Calculations on (cyclopentadienyl)tris(dimethylamido)hafnium adsorbed on model SiOCH: methylated a-SiO₂, 2.8 Si-CH₃ nm⁻², 1.4 OH nm⁻² (in-plane cell area 1.45 nm², pressure of the gas 10 Pa) with transition-state theory on r2SCAN+rVV10 (remark: not checked against measurements; one patch of a glass that a learned potential made; the slab may have a lower form) yield a log10 of the equilibrium fractional coverage by the intact molecule, ignoring reactions (250 °C) of -6.7.